Calculated properties

PBEsol+DMFT predicts that CoAg (space group R-3m) (-0.8% biaxial strain in the (0001) plane) has a largest lasting magnetic moment of any d shell in the paramagnetic regime of 1.427 Bohr magnetons, a largest instantaneous d-shell magnetic moment of 1.796 Bohr magnetons and a quasiparticle mass renormalisation of 5.245.
PBEsol+DMFT predicts that FeMgC2O6 (space group R-3) has a largest lasting magnetic moment of any d shell in the paramagnetic regime of 3.867 Bohr magnetons and a largest instantaneous d-shell magnetic moment of 3.884 Bohr magnetons.